Computed values

When the (100) facet of Ti2MoAl3 (Cmmm) (6.1 Å thick layer) is calculated with HSE (remark: doubtful: it includes the strain energy of another functional's geometry), the E_surf is 1.85 J/m2.